* ScRu2Ga2 (space group P4/mbm): EV93 electronic density of states near the Fermi level (within about 0.4 eV) 0.412 states/eV per atom
* Ca3In12Sn (space group P4/mmm, no. 123), Hg dopant on an In site (site 1 of 5), on 1 of 24 sublattice sites: HSE06 electronic density of states near the Fermi level (within about 0.4 eV) 0.418 states/eV per atom
* SrMgInAl2 (space group Imm2), neutral O interstitial, 25-atom cell: r2SCAN+D3(BJ) electronic density of states near the Fermi level (within about 0.4 eV) 0.258 states/eV per atom
* HfTi2ZrO (space group P4/mmm, no. 123): r2SCAN electronic density of states near the Fermi level (within about 0.4 eV) 0.810 states/eV per atom
* B2 CoAl (space group Pm-3m), Hf substituting for Al, 1 in 16: r2SCAN+SOC electronic density of states near the Fermi level (within about 0.4 eV) 0.511 states/eV per atom
* K2RuBr6 (space group Fm-3m, no. 225), neutral Ru vacancy defect, 36-atom host supercell: PBEsol electronic density of states near the Fermi level (within about 0.4 eV) 0.756 states/eV per atom, spin polarization ratio near the Fermi energy -44.59 %, cell spin magnetic moment 9.974 μB, maximum spin magnetic moment on a single atom 1.519 μB
* Nb6CN2 (space group P312, no. 149), O dopant on a N site (site 2 of 2), on 1 of 6 sublattice sites: OFR2 electronic density of states near the Fermi level (within about 0.4 eV) 0.369 states/eV per atom
* YSc2ZrSb2 (space group I4mm, no. 107), neutral Sb vacancy defect (next to 4 Sc, 4 Y and 1 Zr), 30-atom host supercell: SCAN electronic density of states near the Fermi level (within about 0.4 eV) 1.004 states/eV per atom
* ScAg3Zn2 (space group P6_3/mmc, no. 194), Hf dopant on a Sc site, on 1 of 6 sublattice sites: r2SCAN electronic density of states near the Fermi level (within about 0.4 eV) 0.487 states/eV per atom
* Hf3AlN (space group Cmcm): r2SCAN+SOC electronic density of states near the Fermi level (within about 0.4 eV) 0.467 states/eV per atom
* L12 TaCo3 (space group Pm-3m, no. 221): PBEsol electronic density of states near the Fermi level (within about 0.4 eV) 1.078 states/eV per atom
* Ir2Ni4In2C (space group P4/mmm), neutral In-on-Ir antisite, 36-atom cell: HSEsol electronic density of states near the Fermi level (within about 0.4 eV) 0.283 states/eV per atom
* SrGa6 (space group P4/mmm, no. 123): r2SCAN electronic density of states near the Fermi level (within about 0.4 eV) 0.278 states/eV per atom
* CoPdNi2 (space group Cm, no. 8), neutral Co-on-Pd antisite defect, 36-atom host supercell: SOGGA electronic density of states near the Fermi level (within about 0.4 eV) 1.273 states/eV per atom, spin polarization ratio near the Fermi energy -66.06 %, maximum spin magnetic moment on a single atom 1.863 μB
* L12 AuCu3 (space group Pm-3m), Ag substituting for Au, 1 in 8: PBEsol electronic density of states near the Fermi level (within about 0.4 eV) 0.297 states/eV per atom
* Hf2Zr2CN (space group Cmmm, no. 65), Cl dopant on a N site, on 1 of 4 sublattice sites: HSE06 electronic density of states near the Fermi level (within about 0.4 eV) 0.368 states/eV per atom
* Mn2CoGa (space group F-43m, no. 216), Ge dopant on a Co site, on 1 of 8 sublattice sites: r2SCAN electronic density of states near the Fermi level (within about 0.4 eV) 0.394 states/eV per atom, spin polarization ratio near the Fermi energy -11.84 %, cell spin magnetic moment 68.9 μB, maximum spin magnetic moment on a single atom 3.884 μB
* Sc2HfPd3Ge3 (space group Amm2), neutral Ge vacancy (next to 2 Hf, 3 Pd and 4 Sc), 36-atom cell: HSE06 electronic density of states near the Fermi level (within about 0.4 eV) 0.397 states/eV per atom
* CaAg2Zn9 (space group C2/m, no. 12): r2SCAN+D3(BJ) electronic density of states near the Fermi level (within about 0.4 eV) 0.203 states/eV per atom
* Zr3Ti3GaBi2 (space group P-62m, no. 189): AM05 electronic density of states near the Fermi level (within about 0.4 eV) 0.583 states/eV per atom
* MnRhCoGa (space group F-43m, no. 216): PBEsol electronic density of states near the Fermi level (within about 0.4 eV) 0.607 states/eV per atom, spin polarization ratio near the Fermi energy 66.21 %, maximum spin magnetic moment on a single atom 3.038 μB
* V2Ru (space group I4/mmm, no. 139): r2SCAN+rVV10 electronic density of states near the Fermi level (within about 0.4 eV) 0.742 states/eV per atom
* Mg5LaY2 (space group I4/mmm, no. 139), neutral Y vacancy defect, 40-atom host supercell: HSE06 (remark: doubtful: the average over energy may be far from the value at the Fermi level itself, and can even change the other way) electronic density of states near the Fermi level (within about 0.4 eV) 0.581 states/eV per atom
* ordered FeGa0.5Al0.5 (space group Fm-3m, no. 225), neutral Ga vacancy defect, 32-atom host supercell: PBEsol electronic density of states near the Fermi level (within about 0.4 eV) 1.006 states/eV per atom, spin polarization ratio near the Fermi energy -32.54 %, maximum spin magnetic moment on a single atom 1.730 μB
* MoAl4 (space group Cm, no. 8): optB88-vdW electronic density of states near the Fermi level (within about 0.4 eV) 0.364 states/eV per atom
* Ir2AuTe4 (space group Fd-3m), P substituting for Te, 1 in 32: PBEsol electronic density of states near the Fermi level (within about 0.4 eV) 0.375 states/eV per atom
* ThIrAl (space group P31m, no. 157), Fe dopant on an Ir site (next to 3 Al and 6 Th), on 1 of 9 sublattice sites: mBEEF electronic density of states near the Fermi level (within about 0.4 eV) 0.677 states/eV per atom
* Ba2In2Bi2P (space group C2/m, no. 12), Si dopant on a Bi site, on 1 of 8 sublattice sites: HSE06 electronic density of states near the Fermi level (within about 0.4 eV) 0.246 states/eV per atom
* Ta4FeP (space group P4/mcc): r2SCAN electronic density of states near the Fermi level (within about 0.4 eV) 0.747 states/eV per atom
* Ag6InSn (space group P-6m2, no. 187), neutral Sn-on-Ag antisite defect (site 1 of 2), 24-atom host supercell: HSE06 (remark: doubtful) electronic density of states near the Fermi level (within about 0.4 eV) 0.258 states/eV per atom
* ikunolite (Bi4S3) (space group R-3m, no. 166), Te dopant on a S site (6-fold site), on 1 of 12 sublattice sites: vdW-DF2 electronic density of states near the Fermi level (within about 0.4 eV) 0.205 states/eV per atom
* V6Cr5In (space group Immm, no. 71): r2SCAN electronic density of states near the Fermi level (within about 0.4 eV) 0.860 states/eV per atom